formula & space group & system & method & remark & EA [eV] & observed \\
\hline
Al4GaInSe4Te2 & - & two-dimensional structure & HSE06@PBE & doubtful & 3.5 & - \\
RuPdGe2 & P21 & (100) surface, 4.8 Å film & DFT-PBEsol & - & 4.6 & - \\
ordered GaSe0.625Te0.25S0.125 & - & two-dimensional structure & MS2 & - & 3.7 & - \\
Ba2LaNbO6 & C2/m & (010) surface, 9.2 Å film & DFT-PBE & - & 2.9 & - \\
InGa2As3 & Imm2 & (010) surface, 12.5 Å film & HSE03 & - & 4.0 & - \\
2H-AlP(10-10) surface & - & thickness t = 13.5 Å & HSE06@PBE & - & 3.6 & - \\
Al2O3(11-20) surface & R3m & thickness t = 4.5 Å & DFT-PBEsol & - & 3.5 & Al2O3 (phase not stated): electron affinity = 1 eV \\
ordered Hf0.5Ti0.5O2(001) surface & C2/m & thickness t = 14.4 Å & DFT-PBEsol & - & 3.6 & - \\
orthorhombic LaScO3 & Pnma & (100) surface, 5.8 Å film & B3LYP & - & 1.5 & - \\
C2SiZr(11-20) surface & P3m1 & thickness t = 6.6 Å & r²SCAN+SOC & - & 3.6 & - \\
WSeTe & Pm & sheet, 1 layer & DFT-PBEsol & - & 3.7 & - \\
ordered Hf0.5Zr0.5SSe & Cm & two-dimensional structure, layer number N = 1 & DFT (LDA) & doubtful & 5.6 & - \\
B2CSe & R3m & sheet, 2 layers & DFT (LDA) & doubtful & 3.6 & - \\
TiO2 & Pnma & (010) surface, 7.5 Å film & DFT-PBE & - & 4.3 & TiO2 (rutile, P42/mnm): electron affinity = 4 eV \\
CuLaOSe(100) surface & P4/nmm & thickness t = 6.0 Å & HSE03 & - & 2.1 & - \\
chalcopyrite CuInTe2(110) surface & - & thickness t = 4.3 Å & DFT-PBEsol & - & 3.7 & - \\
CdMg3Te6Zn2(10-10) surface & P31m & thickness t = 20.1 Å & DFT-PBEsol & - & 3.8 & - \\
MoO2Br2 & Cc & sheet, 1 layer & DFT (LDA) & - & 5.9 & - \\
OSn & Pmn21 & two-dimensional structure, layer number N = 1 & revTPSS & - & 2.9 & OSn (P4/nmm): electron affinity = 3.8 eV (printed film about 4 nm thick, UPS) \\
HfOTe(11-20) surface & P3m1 & thickness t = 5.3 Å & DFT-PBEsol & - & 4.2 & - \\
S4SnZr & P2/m & two-dimensional structure, layer number N = 1 & HSE03 & - & 6.1 & - \\
ordered ThSe0.5S2.5 & Pm & two-dimensional structure, layer number N = 1 & HSEsol & doubtful & 4.1 & - \\
Li4OI2 & I4/mmm & sheet, 2 layers & PBEsol+D3(BJ) & - & 1.5 & - \\
NbO4Y(100) surface & P21 & thickness t = 5.1 Å & rSCAN & - & 4.0 & - \\
Sc2GaN3 & I4/mmm & (001) surface, 19.7 Å film & DFT (LDA) & - & 3.7 & - \\
monoclinic NaOH & P21/m & (010) surface, 5.1 Å film & DFT-PBEsol & - & 1.7 & - \\
LiGaO2 & Pna21 & (100) surface, 13.5 Å film & hybrid DFT (HSE06) & - & 3.2 & - \\
BiSb3Se4Te2 & Pm & two-dimensional structure, layer number N = 1 & hybrid DFT (HSE06) & - & 4.5 & - \\
AsGe5P5Si & Cm & two-dimensional structure, layer number N = 1 & PBEsol+D3(BJ) & doubtful & 4.1 & - \\
O3PdSr2 & - & (001)-oriented film, approximately 13 Å thick, with Ba on the outermost Sr sites & optB88-vdW & - & 1.9 & - \\
BiSb3Te6 & - & sheet & DFT-PBE & - & 4.2 & - \\
α-quartz BeF2 & P3121 & (0001) surface, 5.3 Å film & DFT (LDA) & - & 2.1 & - \\